DFT results

zinc blende BP, carriers: holes, per-atom: 0.1 by DFT-r2SCAN -> superconducting critical temperature Tc at a hole concentration of 0.1 per atom in r2SCAN 2.9 K, anisotropic Tc at a doping of 0.1 holes per atom (r2SCAN) 3.0 K, λ (r2SCAN, 0.1 holes/atom) 0.41, r2SCAN ωln for hole doping of 0.1 per atom 60.9 meV